- LuMg3Rh4 (R-3m, No. 166): r2SCAN meta-GGA density of states at the Fermi level 0.46 per eV per atom
- ZrTi3Zn (P-1, No. 2): r2SCAN meta-GGA density of states at the Fermi level 1.07 per eV per atom
- Sr2MnPd3Sn4 (P-4m2, No. 115): r2SCAN meta-GGA density of states at the Fermi level 0.49 per eV per atom
- ScMn6As4 (P-6m2): r2SCAN meta-GGA density of states at the Fermi level 0.47 per eV per atom
- Ca2ZrRh4As3 (P-4m2): r2SCAN meta-GGA density of states at the Fermi level 0.42 per eV per atom
- V6PtAs (Pm-3, No. 200): r2SCAN meta-GGA density of states at the Fermi level 1.10 per eV per atom
- Ca2Ir3AuGa4 (P-4m2, No. 115): r2SCAN meta-GGA density of states at the Fermi level 0.37 per eV per atom
- Ba8PtAs2 (C2/m): r2SCAN meta-GGA density of states at the Fermi level 0.72 per eV per atom